r2SCAN molecular dynamics predicts that one impact of a neutral 50 eV Ar atom on Si(111), with one H on each top Si atom, after 5.2 exchanges per nm² of H for Cl (incident along the normal, on a line that passes 1.16 Å from Cl 2.0 Å above the top and 1.16 Å from Si 0.1 Å below the top, slab at 0 K) (remark: not checked against measurements; a longer run might end differently; the slab is thin for this impact; one trajectory, not a mean) has a post-relaxation number of broken bonds between the remaining slab atoms of 24 and a count of newly formed bonds among the remaining slab atoms after relaxation of 27.